chd adsorbed on Ru(0001) precovered with 11.8 F per nm², 1.02 nm² cell, chd: 1,3-cyclohexadiene / rev-vdW-DF2 (remark: includes a transfer of charge that depends on the cell, and is probably overstated) / maximum C-C bond length within the adsorbate: 1.53 angstrom
Co(Me-amd)2 adsorbed on Co/Si-terminated CoSi(100) precovered with 10.2 H per nm², 1.56 nm² cell, Me-amd: N,N'-dimethylacetamidinate / rev-vdW-DF2 / maximum C-C bond length within the adsorbate: 1.51 angstrom
CH3CH2CH2CH3 adspecies on the Al termination of Ni2Al3(10-11) / rev-vdW-DF2 / maximum C-C bond length within the adsorbate: 1.53 angstrom
Al(acac)(CH3)2 adspecies on the (110) surface of Al/Ru-terminated RuAl, acac: acetylacetonate / rev-vdW-DF2 / maximum C-C bond length within the adsorbate: 1.51 angstrom / r(C–O) within the adsorbate: 1.41 angstrom / r(Al–O) within the adsorbate: 1.87 angstrom